Simulation summary

r²SCAN on HSE06 geometries gives the (N_O + La_Hf) complex in monoclinic HfO2 [P21/c] (charge -1, spin 1/2, on the O site with 4 Hf at a mean 2.20 Å, about C1 symmetry, nucleus: Hf with 6 O at 2.05 to 2.24 Å and 1 N at 2.24 Å, 2.24 Å from the atom with the most spin) (remark: this charge is never the stable one; the isotropic part lacks core polarization) an isotropic component of the ¹⁷⁷Hf hyperfine tensor of -19.7 MHz and a ¹⁷⁷Hf dipolar HFC A_dip (A∥ = A_iso + 2A_dip) of -1.03 MHz.